Computed values

BiFeCr2O8 (C2/m) by r2SCAN+U shifted to the HSE06 gap -> refractive index at 589 nm (at 16° from a) 2.57, refractive index at 589 nm (along b) 3.06, refractive index at 589 nm (at 17° from c) 3.32
Mn4Nb2O9 (P-3c1) by r2SCAN+U shifted to the HSE06 gap -> refractive index at 589 nm (across c) 2.29, refractive index at 589 nm (along c) 2.18